{"formula": "α-PbO2-type TiO2 co-doped with 1 In on Ti sites and 1 Cl on O sites in 16 formula units", "case": "lowest-energy config. found, stress σ = 0", "xc": "r²SCAN+rVV10", "remark": "this method missed its lab check; the rutile cell can't hold a distortion that may lower it; these methods wrongly put other TiO2 phases below rutile; the α-PbO2-type cell's phonons weren't tested", "energy relative to the rutile phase [meV per formula unit]": -7.4}
{"formula": "α-PbO2-type TiO2 with 1 Sc for Ti and 1 P for Ti in 16 formula units", "case": "lowest arrangement found, stress-free", "xc": "DFT (PBEsol)", "remark": "the same calculation in r2SCAN+rVV10 missed its lab check; these methods wrongly put other TiO2 phases below rutile; the α-PbO2-type cell's phonons weren't tested", "energy relative to the rutile phase [meV per formula unit]": -23.5}